First-principles data

| crystal | symmetry | method | result |
|---|---|---|---|
| cesium hexafluorobismuthate | R-3 | DFT-r2SCAN | electric field gradient V_zz at Cs 5.20 ×10²¹ V/m²; asymmetry parameter of the electric field gradient at Cs 0.00; magnitude of C_Q(Cs) 0.431 MHz; highest Cs NQR frequency 0.092 MHz; electric field gradient V_zz at Bi -5.26 ×10²¹ V/m²; asymmetry parameter of the electric field gradient at Bi 0.00 |
| K3Sc3HfTe8 | R-3m | r²SCAN+rVV10 | electric field gradient V_zz at K -1.24 ×10²¹ V/m²; asymmetry parameter of the electric field gradient at K 0.44; magnitude of C_Q(K) 1.81 MHz; highest K NQR frequency 0.933 MHz; electric field gradient V_zz at Sc -0.59 ×10²¹ V/m²; asymmetry parameter of the electric field gradient at Sc 0.61 |
| In1 La3 Ru1 | P6₃/mmc | DFT-r2SCAN | electric field gradient V_zz at La 8.40 ×10²¹ V/m²; asymmetry parameter of the electric field gradient at La 0.48; magnitude of C_Q(La) 41.9 MHz; highest La NQR frequency 8.76 MHz; electric field gradient V_zz at Ru -16.4 ×10²¹ V/m²; asymmetry parameter of the electric field gradient at Ru 0.00 |
| Ga2 Sr3 Zn3 | Cmcm | DFT-r2SCAN | electric field gradient V_zz at Ga 3.83 ×10²¹ V/m²; asymmetry parameter of the electric field gradient at Ga 0.83; magnitude of C_Q(Ga) 15.8 MHz; highest Ga NQR frequency 8.78 MHz |
| C1 Co2 Zr8 | C2/m | DFT-r2SCAN | electric field gradient V_zz at Co 6.51 ×10²¹ V/m²; asymmetry parameter of the electric field gradient at Co 0.44; magnitude of C_Q(Co) 66.1 MHz; highest Co NQR frequency 13.9 MHz; electric field gradient V_zz at C 0.89 ×10²¹ V/m²; asymmetry parameter of the electric field gradient at C 0.17 |
| Br6 Pb1 Rb2 Sn1 | P2₁/c | r²SCAN+rVV10 | electric field gradient V_zz at Sn 1.28 ×10²¹ V/m²; asymmetry parameter of the electric field gradient at Sn 0.33 |
| Ag3 Br4 | I4₁/amd | r²SCAN+rVV10 | electric field gradient V_zz at Br -15.7 ×10²¹ V/m²; asymmetry parameter of the electric field gradient at Br 0.63; magnitude of C_Q(Br) 118 MHz; highest Br NQR frequency 62.5 MHz |
| Cs1 Pd2 Te3 | P-3m1 | r²SCAN+rVV10 | electric field gradient V_zz at Cs -3.58 ×10²¹ V/m²; asymmetry parameter of the electric field gradient at Cs 0.00; magnitude of C_Q(Cs) 0.297 MHz; highest Cs NQR frequency 0.064 MHz; electric field gradient V_zz at Te -11.9 ×10²¹ V/m²; asymmetry parameter of the electric field gradient at Te 0.52 |
| Co1 Ge2 La1 Pd1 | I-4m2 | DFT-r2SCAN | electric field gradient V_zz at La -1.66 ×10²¹ V/m²; asymmetry parameter of the electric field gradient at La 0.09; magnitude of C_Q(La) 8.29 MHz; highest La NQR frequency 1.77 MHz; electric field gradient V_zz at Co -1.03 ×10²¹ V/m²; asymmetry parameter of the electric field gradient at Co 0.04 |
| Ga₂(TeO₃)₃·3H₂O | R3c | DFT-r2SCAN | electric field gradient V_zz at Te -45.7 ×10²¹ V/m²; asymmetry parameter of the electric field gradient at Te 0.17 |
| feldspar-type SrGa₂Si₂O₈ | - | DFT-r2SCAN | electric field gradient V_zz at Sr -6.21 ×10²¹ V/m²; asymmetry parameter of the electric field gradient at Sr 0.24; magnitude of C_Q(Sr) 45.8 MHz; highest Sr NQR frequency 7.60 MHz |
| Al2 Cu1 La2 | C2/m | DFT-r2SCAN | electric field gradient V_zz at Cu 1.21 ×10²¹ V/m²; asymmetry parameter of the electric field gradient at Cu 0.95; magnitude of C_Q(Cu) 6.45 MHz; highest Cu NQR frequency 3.68 MHz |
| Fe1 Mg14 Sn1 | P-6m2 | DFT-r2SCAN | electric field gradient V_zz at Fe -1.85 ×10²¹ V/m²; asymmetry parameter of the electric field gradient at Fe 0.00 |
| Be1 Rb2 Se4 Si1 | Fddd | r²SCAN+rVV10 | electric field gradient V_zz at Rb 3.30 ×10²¹ V/m²; asymmetry parameter of the electric field gradient at Rb 0.01; magnitude of C_Q(Rb) 10.7 MHz; highest Rb NQR frequency 5.33 MHz; electric field gradient V_zz at Be 0.049 ×10²¹ V/m²; asymmetry parameter of the electric field gradient at Be 0.60 |
| Au3 Ba1 | R-3m | DFT-r2SCAN | electric field gradient V_zz at Ba -7.69 ×10²¹ V/m²; asymmetry parameter of the electric field gradient at Ba 0.00; magnitude of C_Q(Ba) 43.9 MHz; highest Ba NQR frequency 21.9 MHz |
| SrNi2Te3O8Cl2 | P21/c | r²SCAN+U+rVV10 | electric field gradient V_zz at Sr 3.70 ×10²¹ V/m²; asymmetry parameter of the electric field gradient at Sr 0.64; magnitude of C_Q(Sr) 27.3 MHz; highest Sr NQR frequency 4.39 MHz |